Computed values

Task: estimate the DFT (r2SCAN) result for AuCdGa2 in Cmcm.
Answer: enthalpy of formation -0.1 eV per atom